First-principles data

Formula  Space group  Case  Functional  Remark  Result  observed
B4PAsSb2  #38  -1.5% (010) biaxial strain  PBEsol  -  ΔE vs. the undeformed cell 6.931 meV atom⁻¹; avg. in-plane stress (+ = tension) -4.941 GPa  -
epsilon-indium(II) selenide  #187  +0.5% [11-20] uniaxial strain  rVV10  -  average volume per atom 31 Å³/atom  -
BaRh2In  #166  -  PET-OMAD-S (machine-learned potential)  -  shear modulus (VRH average) 28.64 GPa; isotropic Young's modulus in the Voigt–Reuss–Hill (VRH) scheme 74.94 GPa; elastic stiffness coefficient c11 163.5 GPa; elastic stiffness coefficient c12 83.71 GPa; elastic stiffness coefficient c13 12.72 GPa; elastic stiffness coefficient c33 93.31 GPa  -
SrCd2Br5Cl  #8  -  PBEsol  -  ΔE_f -1.4 eV/atom  -
antiperovskite tetramanganese nitride  -  +1% [001] uniaxial strain  r2SCAN  -  DOS near E_F (about ±0.2 eV) 0.844 states/eV per atom; electron spin polarization in an energy window around E_F -63.91 %; maximum atom-resolved spin moment 3.969 μB; ΔE vs. the undeformed cell 0.406 meV atom⁻¹; uniaxial stress (tension positive) 1.034 GPa  unstrained Mn4N (Pm-3m): ordered moment = 3.8 μB (for Mn, 1a site)
NbW2  #227  -  LDA  -  DOS near E_F (about ±0.2 eV) 1.162 states/eV per atom  -
orthorhombic platinum monosilicide  #62  +2.25% [010]/[100] shear strain  PET-MAD-S 1.6 (machine-learned potential)  without LO-TO splitting  ω_max(Γ) 382 1/cm  -
Hf3GaN2  #71  -  vdW-DF3-opt2  -  DOS near E_F (about ±0.2 eV) 0.293 states/eV per atom  -
Ti2Pt2SiGe  P-4m2  -  r2SCAN  -  mass per unit volume 9.439 g/cm^3; mean nearest-neighbour distance 2.551 Å; mean interatomic distance between germanium and its 4 nearest neighbouring atoms 2.583 Å; mean interatomic distance between silicon and its 4 nearest neighbouring atoms 2.535 Å  -
TaIrGe  #216  constrained to the TaIrSi lattice  B3PW91  -  calculated minimum direct band gap 2.894 eV  -
Na2Au2Ba2Te3Se  #1  -  r2SCAN  doubtful  directionally averaged hole effective mass (harmonic mean) 0.649 m0  -
AgGa3  #123  -  HSEsol+SOC  without LO-TO splitting  ω_max(Γ) 168 1/cm  -
Ca4MgZnO6  C2/m  -  PBEsol  -  static dielectric constant κ 19  -
ZrNbGa  I4/mmm  -  PBEsol+DMFT  -  largest long-lived d-shell local moment in the paramagnetic state 0.085 μB; maximum instantaneous local moment of a d shell 1.736 μB; quasiparticle mass renormalisation 1.054  -
Ru2Si  #225  -  LDA  -  lowest zone-center optical phonon frequency (negative if imaginary) 194.3 1/cm  -
BaRhSbO6  P312  -  HSE06  -  lowest zone-center optical phonon frequency (negative if imaginary) 85.14 1/cm  -
NiAs-type MgTe  P63/mmc  +1.5% biaxial strain in the (0001) plane  TPSSh  -  calculated E_g 1.5 eV  unstrained MgTe (phase not stated): band gap = 3.49 eV
CoIn2  #140  -  PBEsol  -  DOS near E_F (about ±0.2 eV) 0.719 states/eV per atom; shear modulus (VRH average) 46.27 GPa; isotropic Young's modulus in the Voigt–Reuss–Hill (VRH) scheme 107.8 GPa; elastic stiffness coefficient c11 135.6 GPa; elastic stiffness coefficient c12 64.10 GPa; elastic stiffness coefficient c13 11.92 GPa  -
WAlS4  Cmmm  +5.4% shear strain between [100] and [001]  HSE06  without LO-TO splitting  ω_max(Γ) 481 1/cm  -
La3AlS  #221  constrained to the La3ScS lattice  r2SCAN  -  mean nearest-neighbour distance 3.019 Å; mean bond length between the Al site and its 12 nearest neighbours 3.942 Å  -
Ca2CN2BrI  #8  -  PBEsol  -  shear modulus (VRH average) 11.99 GPa; isotropic Young's modulus in the Voigt–Reuss–Hill (VRH) scheme 30.47 GPa; ν (Hill average) 0.271; longitudinal acoustic velocity (polycrystalline average) 3.317 km s⁻¹; polycrystalline transverse sound velocity 1.859 km s⁻¹  -
SnCu  #166  -  LDA  doubtful  Fermi velocity averaged over the Fermi surface 12.78 10⁵ m/s  -
ZnAl2SnO6  P-3m1  +2.4% biaxial strain in the (0001) plane  HSE06+D3(BJ)  -  calculated minimum direct band gap 0.357 eV  -
AlB2N3  #156  10 GPa  PBEsol  -  calculated minimum direct band gap 3.980 eV  -